{"compound": "N on O's site with added F near the interface of amorphous SiO2 on amorphous InGaZnO4 (model 2)", "system": "3.5 Å into the amorphous InGaZnO4 from interface 1", "method": "HSE06", "remark": "one site in one model; one charge is only metastable; the glass itself may hold the carrier; includes a wider rearrangement of the stack; this method missed its lab check", "trap energy ET − EV for the +1/0 transition, with respect to the a-InGaZnO4 valence band [eV]": 2.66}
{"compound": "NiAl", "space_group": "Pm-3m", "system": "free-standing [111] NW (diameter 1.49 nm), 74-atom Al37Ni37 repeat unit", "method": "RPBE on rescaled r2SCAN geometries", "remark": "this method missed its lab check on elements' work functions", "work function [eV]": 4.56}
{"compound": "an isolated pair of neutral Si and La atoms", "system": "lowest electronic state found, relative to the separate atoms", "method": "scalar-relativistic MP2", "remark": "not checked against measurements", "interaction energy at a separation of 0.6 Å [eV]": 832.5, "interaction energy at a separation of 0.7 Å [eV]": 501.5, "interaction energy at a separation of 0.8 Å [eV]": 317.4, "interaction energy at a separation of 0.9 Å [eV]": 213.7, "interaction energy at a separation of 1 Å [eV]": 150.3, "interaction energy at a separation of 1.1 Å [eV]": 105.0}
{"compound": "wurtzite GaN with Mg on 4.17% of the cation sites and O on 4.17% of the anion sites", "system": "stress-free, one quasi-random Ga46Mg2N46O2 cell", "method": "r2SCAN", "remark": "not checked against measurements", "thickness-mode electromechanical coupling coefficient kt² [%]": 1.6}
{"compound": "a-InGaZnO4 cooled at a rate of 270 × 10¹² K/s", "system": "In atom (bonded to 5 O; 3.87 Å from the defect) at an O vacancy holding one H (charge +1; as H on metal; the missing O was bonded to 2 In and 1 Ga; nearest metals Ga at 1.9 Å, In at 2.3 Å, In at 2.6 Å, Zn at 2.8 Å and In at 3.1 Å)", "method": "HSE06 on r2SCAN geometries", "remark": "such values missed their lab check, which had only other elements; a learned potential made the glass", "¹¹⁵In quadrupole coupling C_Q (eQV_zz/h) [MHz]": -113}
{"compound": "amorphous HfO2 with 6.7 OH per nm², then modified (OH replaced by F: 0.8 per nm²)", "system": "recoil ejection of F from the surface, single trajectory, topmost F bonded to 1 surface Hf atom and given 8.367 eV of kinetic energy along the outward normal, 1.19 nm² supercell, T = 0 K", "method": "r2SCAN molecular dynamics", "remark": "the fragment may still share charge with the slab where its flight was stopped; a learned potential made the glass", "maximum restoring force on the F atom [eV/Å]": 2.81, "outward normal displacement of F at peak force [angstrom]": 0.54, "outgoing angle θ_out measured from the normal as the F gets clear of the surface [°]": 10, "in-plane Ek of the F recoil as it escapes the surface [eV]": 0.09, "slab KE as F clears the surface [eV]": 0.16, "largest slab-atom displacement at the moment the ejected F comes clear [angstrom]": 0.61}
{"compound": "a-InGaZnO (In:Ga:Zn = 4:1:1)", "system": "102 O atoms, sample 1, generated by quenching, no defect introduced", "method": "r2SCAN", "remark": "not checked against measurements; a learned potential made the glass", "initial-state O 1s core-electron binding energy (CEBE) relative to the mean of all O atoms, averaged across the 10 with bonds to 3 In and 1 Ga [eV]": 0.10, "initial-state O 1s core-electron binding energy (CEBE) relative to the mean of all O atoms, averaged across the 13 with bonds to 3 In and 1 Zn [eV]": 0.15, "average initial-state chemical shift in O 1s binding energy for the 15 sites that are 4-fold coordinated by indium, referenced to the mean over all oxygen sites [eV]": 0.09, "mean initial-state O 1s BE shift from the all-site mean for the 5 sites with 1 In, 1 Ga and 1 Zn nearest neighbours [eV]": -0.07}
{"compound": "a-InGaZnO (In:Ga:Zn = 1:3:2)", "system": "O atom (bonded to 2 In, 1 Ga and 1 Zn; 2.69 Å from the defect) at interstitial H (charge -1; as a hydroxyl; nearest metals Zn at 2.4 Å, In at 2.7 Å, Ga at 2.7 Å, Zn at 2.7 Å and In at 2.8 Å)", "method": "r2SCAN", "remark": "not checked against measurements; a learned potential made the glass; metals trap two of the electrons, and in HSE06 such forms are almost never as stable as charge +1; includes a lasting rearrangement of the glass; without the cell's charged background, about 0.2 eV higher per unit of positive charge; with the core hole its sign may differ", "O 1s binding energy shift in the initial-state approximation, relative to the O mean in the pristine film [eV]": -0.11, "initial-state O 1s core-level shift (CLS) from the same atom's binding energy in the pristine structure [eV]": 0.10}
{"compound": "gas-phase reaction Cr(CO)5(thf) → Cr(CO)5 + THF", "system": "thf: tetrahydrofuran", "method": "PBE0-D3(BJ)", "Cr-O bond length to the leaving ligand in the reactant [angstrom]": 2.174, "Wiberg-Mayer bond order to the leaving group (total)": 0.20, "relaxed bond stiffness (inverse compliance) of the bond being cleaved [N/m]": 89, "QTAIM charge of the leaving ligand in the reactant [e]": 0.06, "vertical bond dissociation energy, electronic energy only [kJ/mol]": 107}
{"compound": "amorphous Si3N4 with 4.3 F and 4.3 NH per nm²", "system": "etch step (*N)3SiF + HCl(g) → (*N)2SiClF + *NH (HCl breaking the Si-N back bond), at the Si that starts bonded to F at 1.58, N at 1.73, N at 1.77 and N at 1.80 Å, whose 1.77 Å bond breaks, 1.16 nm² cell", "method": "r2SCAN+rVV10", "remark": "one patch of a glass that a learned potential made; one site of one small amorphous model; the saddle covers only a later part of the step; the surface is metastable, as it has a lower form", "ΔZPE‡ (relative to the adsorbed state) [eV]": 0.08, "ZPE correction to the transition-state energy relative to the separated reactants [eV]": 0.12}
{"compound": "van der Waals stack of two oppositely oriented PtS2 monolayers in the AbC AcB arrangement", "system": "stacking listed bottom to top, anions in uppercase, under an out-of-plane electric field D/ε0, positive pointing up, fixed atomic positions, step = top minus bottom vacuum potential, excluding the drop of the applied field itself", "method": "rev-vdW-DF2", "remark": "not checked against measurements", "Δφ (D/ε0 = 2 V/nm) [mV]": 1959.1}
{"compound": "a-InGaZnO (In:Ga:Zn = 1:1:2)", "system": "In atom (neighbours O at 2.10, 2.11, 2.13, 2.16 and 2.18 Å; nearest metal Zn at 3.04 Å; 4.44 Å from the defect) at an O vacancy (charge +1; the missing O was bonded to 2 In and 2 Zn; nearest metals Zn at 1.8 Å, In at 2.2 Å, In at 2.5 Å, Zn at 2.6 Å and Ga at 3.3 Å)", "method": "HSE06 on r2SCAN geometries", "remark": "a learned potential made the glass; this form is never the stable one in HSE06", "spin-up minus spin-down s-electron count in the atomic PAW sphere [electrons]": 0.003, "l = 1 projected spin population in the atom's PAW augmentation sphere [electrons]": 0.000, "on-site d spin population (PAW sphere) [electrons]": 0.000}
{"compound": "Al2O3", "space_group": "R-3c", "system": "corundum-type, under uniaxial compressive stress along [10-10]", "method": "r2SCAN", "remark": "not checked against measurements; approximate; only a few wavevectors were tested", "elastic-instability-limited theoretical strength (true stress) [GPa]": 122.8, "compressive engineering strain at first instability [%]": 18.5}
{"compound": "single Zr vacancy in amorphous ZrB2", "system": "arithmetic mean over sites", "method": "r2SCAN", "remark": "not checked against measurements; a learned potential made the glass; sites were chosen for an easy hop of the host's atom", "formation energy under Zr-rich conditions (μ_Zr set to bulk Zr) [eV]": 4.20}
{"compound": "elementary step NH2NH* → NH2* + NH* on HfN(100) with mixed Hf/N termination", "method": "harmonic transition-state theory on rev-vdW-DF2", "remark": "this method missed its lab check on barriers; the program warned about an electronic state", "log10(kf/s⁻¹) at 200 °C": 7.0, "log10(kf/s⁻¹) at 300 °C": 8.2, "log10(kf/s⁻¹) at 400 °C": 9.0, "300 °C reverse rate constant per site at unit coverages, log10(k/s⁻¹)": -4.6}
{"compound": "Ni(CO)3* decomposition to Ni(CO)2* + CO* on an Ni-terminated δ-Ni2Si(100) slab with axes labelled so that b < a < c", "method": "rev-vdW-DF2", "remark": "this method puts whole depositions too far uphill", "reaction energy relative to isolated adsorbed species, without coadsorbate interactions [eV]": -0.22}
{"compound": "gas-phase reaction BCl → B + Cl", "method": "a collision-limit estimate on ωB97M(2)//PBE0-D3(BJ)", "remark": "not checked against measurements", "log10 of the upper limit to the high-pressure-limit rate constant (s⁻¹) at 200 °C": -40.9, "log10 of the upper limit to the high-pressure-limit rate constant (s⁻¹) at 300 °C": -31.0, "log10 of the upper limit to the high-pressure-limit rate constant (s⁻¹) at 400 °C": -24.1}
{"compound": "3C polytype of SiC (F-43m) with bismuth substituting for 3.12% of the carbon at a dopant density of 1.5×10²¹ cm⁻³", "system": "neutral dopants arranged periodically, fixed undoped r2SCAN cell, without spin-orbit interaction", "method": "LAK on r2SCAN geometries", "remark": "not checked against measurements; the valence band edge is ill-defined", "computed mean energy of the Bi p level in the gap (above the valence band edge) [eV]": 0.33, "computed bottom of the Bi p level in the gap (above the valence band edge) [eV]": -0.08, "computed top of the Bi p level in the gap (above the valence band edge) [eV]": 0.64, "occupancy of the Bi p level in the band gap [%]": 100, "share on Bi of the Bi p level in the gap [%]": 29}
{"compound": "reaction Rh(CH2CHCHCH2)Cp(g) + 47/2 O3(g) → Rh(s) + 9 CO2(g) + 47/2 O2(g) + 11/2 H2O(g)", "method": "ωB97M(2) with measured sublimation enthalpies", "remark": "the same calculation in ωB97M-V missed its lab check", "ΔHr at 298 K [eV]": -95.50}
{"compound": "gaseous Mg(OAc)2", "system": "name: bis(acetato)magnesium", "method": "binary-encounter-Bethe (BEB) theory on Hartree-Fock orbitals with an ωB97M-V threshold", "remark": "not checked against measurements", "electron-impact total ionization cross section (TICS) at 100 eV [Å²]": 15.1, "electron-impact total ionization cross section (TICS) at 200 eV [Å²]": 12.7, "electron-impact total ionization cross section (TICS) at 500 eV [Å²]": 7.85, "electron-impact total ionization cross section (TICS) at 1000 eV [Å²]": 4.86}
{"compound": "amorphous In-Zn oxide (In:Zn = 5:1)", "system": "In atom (with a share of the trapped electrons; neighbours O at 2.10, 2.13, 2.17 and 2.28 Å; nearest metal In at 2.83 Å; 4.34 Å from the defect) at interstitial H (charge -1; as a hydroxyl; nearest metals In at 2.4 Å, In at 2.7 Å, In at 2.7 Å, In at 2.7 Å and In at 2.8 Å)", "method": "r2SCAN", "remark": "a learned potential made the glass; it may ionize in a larger cell; metals trap two of the electrons, and in HSE06 such forms are almost never as stable as charge +1", "number of s electrons gained within the atom's sphere on introducing the defect": 0.10}
{"compound": "Si(100) (2×1) reconstructed surface with every dimer atom capped by one H", "system": "reaction Ru(tmm)(CO)3 → Ru(tmm)(CO)2* + CO (Ru(tmm)(CO)3 = tricarbonyl(trimethylenemethane)ruthenium) at a full inhibitor layer of butylphosphonic acid (bound by BuPO3H2 + H* → PC4H10O3* + H2; 5.1 per nm²), less one molecule per cell,, 1.18 nm² surface unit cell, gas-phase pressure of 10 Pa", "method": "transition-state theory on optB88-vdW//r2SCAN+rVV10", "remark": "not checked against measurements; from a constrained structure, not a true saddle; the final products' energy is unknown; with estimated vibrations", "log10 of the net rate per site in s⁻¹ at 150 °C, for this reaction in the absence of competing ones": -64.7, "log10 of the net rate per site in s⁻¹ at 250 °C, for this reaction in the absence of competing ones": -52.2, "log10 of the net rate per site in s⁻¹ at 350 °C, for this reaction in the absence of competing ones": -43.7}
{"compound": "tetragonal perovskite PbTiO3", "system": "In_Pb center", "method": "r2SCAN", "Bader charge on In for defect charge state q = +1 [e]": 2.02, "Bader charge on In for defect charge state q = -1 [e]": 0.86}
{"compound": "N2H4/TiN(100) with mixed N/Ti termination", "method": "detailed balance with unit sticking on r2SCAN+rVV10//rev-vdW-DF2", "remark": "the same calculation in rev-vdW-DF2 missed its lab check on binding energies", "lg(k_des/s⁻¹) at T = 200 °C": 5.2, "lg(k_des/s⁻¹) at T = 300 °C": 7.2, "lg(k_des/s⁻¹) at T = 400 °C": 8.6}